With DFT-PBEsol, we obtain for the (101) facet of CuO (copper oxide) (P4<sub>2</sub>/mmc) (film thickness 5.1 Å) a WF of 5.7 eV. Experiment gives CuO (C2/c) a work function of 5.34 eV (photoemission).
Calculations on the (11-20) surface of WC-type NbN (P-6m2) (4.4 Å film) with DFT-PBEsol yield a WF of 3.9 eV. When NbN (phase not stated) is measured, the work function is 3.92 eV.